Simulation summary

Calculations on La3Y3In2GaGe3 (C2, monoclinic) with r²SCAN+SOC yield an E_form of -0.80 eV/atom.

Calculations on KRbNaInF6 (F-43m, cubic) with LDA+SOC yield an E_form of -2.92 eV/atom.

With r²SCAN, we obtain for BaSr2O3 (P-3m1, trigonal) an E_form of -2.93 eV/atom.

With HSE06, we obtain for Sc4GeSe2S (P2/m) an E_form of -1.68 eV/atom.

Calculations on CdV2Te4 (C2/m) with LDA (remark: doubtful: it includes the strain energy of another functional's geometry) yield an E_form of -0.17 eV/atom.

Calculations on CoBiS (Pmn2_1, orthorhombic) with TM yield an E_form of -0.27 eV/atom.

With MACE-MPA-0 (machine-learned potential), we obtain for Mn6Al2GaSi3 (Immm, orthorhombic) an E_form of -0.27 eV/atom.

Calculations on AuInSn (F-43m, cubic) with HSE06 (remark: doubtful: it includes the strain energy of another functional's geometry) yield an E_form of -0.18 eV/atom.

Calculations on Cs2TiIBr4Cl (I4mm) with LDA yield an E_form of -1.84 eV/atom.

With rVV10, we obtain for HfZrNbTe6 (P3m1) an E_form of -0.63 eV/atom.

Calculations on CaY2SnN (P4/mmm, tetragonal) with PET-MAD-S 1.6 (machine-learned potential) yield an E_form of -1.22 eV/atom.

With HSE06, we obtain for Hf2Ni2Sn (Cmmm, orthorhombic) an E_form of -0.54 eV/atom.

Calculations on MnPtNi2 (P4/mmm, tetragonal) with r²SCAN yield an E_form of -0.37 eV/atom.

Calculations on CaZr2Ir2 (I4/mmm, tetragonal) with mBEEF yield an E_form of -0.74 eV/atom.

Calculations on BaSc2ZnSe5 (I4/mcm, tetragonal) with r²SCAN yield an E_form of -1.65 eV/atom.

Calculations on InSnBi (F-43m, cubic) with PET-OMAD-S (machine-learned potential) yield an E_form of 0.11 eV/atom.

Calculations on LuGeTe3 (P-31m, trigonal) with rVV10 yield an E_form of -0.66 eV/atom.

Calculations on Ti2TaMo2 (R-3m, rhombohedral) with LDA (remark: doubtful: it includes the strain energy of another functional's geometry) yield an E_form of -0.13 eV/atom.

With OFR2, we obtain for Ti2RhPtGe2 (P-6m2, hexagonal) an E_form of -0.73 eV/atom.

Calculations on MgHfF6 (R-3, rhombohedral) with HSE06 yield an E_form of -3.89 eV/atom.

With N12, we obtain for ordered Cd0.4Hg0.6Te (R3m, rhombohedral) an E_form of -0.24 eV/atom.

In experiments on MgAs4 (P41212), the formation enthalpy is -126 kJ/mol (298 K). Calculations on MgAs4 (P21/c) with PBEsol+D3 yield an E_form of -0.19 eV/atom.

Calculations on PbCdSnS3 (P3m1, trigonal) with HSE06 (remark: doubtful: it includes the strain energy of another functional's geometry) yield an E_form of -0.47 eV/atom.

Calculations on RhCu4Al3 (P3m1, trigonal) with MACE-MPA-0 (machine-learned potential) yield an E_form of -0.13 eV/atom.

With LDA, we obtain for ordered Cs0.5Rb0.5GeF3 (Pm, monoclinic) an E_form of -2.71 eV/atom.

With r²SCAN+D3(BJ)-ATM, we obtain for CsTlO2 (R-3m, rhombohedral) an E_form of -1.10 eV/atom.

Calculations on MgZnHf4In6 (C2/m) with GGA-PBEsol yield an E_form of -0.22 eV/atom.

With r²SCAN+rVV10, we obtain for NaLi2Nb3O6 (Cm, monoclinic) an E_form of -2.56 eV/atom.

With PET-OMat-S (machine-learned potential), we obtain for Zr2TiVN4 (P3m1) an E_form of -1.47 eV/atom.

With r²SCAN, we obtain for Zr2In (I4/mmm, tetragonal) an E_form of -0.29 eV/atom.

Calculations on In2Al3N4Sb (R3m, rhombohedral) with HSE06 yield an E_form of -0.32 eV/atom.

With RPA@r²SCAN, we obtain for Sr2LaTaO6 (R-3, rhombohedral) an E_form of -3.32 eV/atom.